K₃VO₂(SO₄)₂ (P2₁, no. 4), conduction electrons | HSE06+SOC (remark: The electrons are so heavy that they may hop rather than move in bands, which the calculation assumes) | Seebeck coefficient at 600 K and a carrier concentration of 1e+18 cm⁻³: -840 μV/K | Seebeck coefficient at 600 K and a carrier concentration of 1e+19 cm⁻³: -641 μV/K | Seebeck coefficient at 600 K and a carrier concentration of 1e+20 cm⁻³: -443 μV/K | Seebeck coefficient at 600 K and a carrier concentration of 1e+21 cm⁻³: -245 μV/K
BiS₂ (C2/m, no. 12), valence-band holes | r²SCAN+SOC (remark: The undoped crystal's own electrons and holes change the coefficient by 10 μV/K or more up to 10¹⁸ per cm³ at 900 K, and the second set's often at heavier doping and lower temperature too. Those values hang on the gap, and on giving electrons and holes the same relaxation time. r2SCAN usually makes a gap too narrow. HSE06 gives these bands a gap of 1.23 eV) | Seebeck coefficient at 600 K and a carrier concentration of 1e+18 cm⁻³: 650 μV/K | Seebeck coefficient at 600 K and a carrier concentration of 1e+19 cm⁻³: 453 μV/K | Seebeck coefficient at 600 K and a carrier concentration of 1e+20 cm⁻³: 263 μV/K | Seebeck coefficient at 600 K and a carrier concentration of 1e+21 cm⁻³: 99 μV/K
MgHfO₃ (R3c, no. 161), conduction electrons | HSE06+SOC | Seebeck coefficient at 600 K and a carrier concentration of 1e+18 cm⁻³: -775 μV/K | Seebeck coefficient at 600 K and a carrier concentration of 1e+19 cm⁻³: -577 μV/K | Seebeck coefficient at 600 K and a carrier concentration of 1e+20 cm⁻³: -385 μV/K | Seebeck coefficient at 600 K and a carrier concentration of 1e+21 cm⁻³: -213 μV/K
spinel CdIn2O4 (Fd-3m), holes | HSE06+SOC | Seebeck coefficient at 600 K and a carrier concentration of 1e+18 cm⁻³: 894 μV/K | Seebeck coefficient at 600 K and a carrier concentration of 1e+19 cm⁻³: 696 μV/K | Seebeck coefficient at 600 K and a carrier concentration of 1e+20 cm⁻³: 497 μV/K | Seebeck coefficient at 600 K and a carrier concentration of 1e+21 cm⁻³: 299 μV/K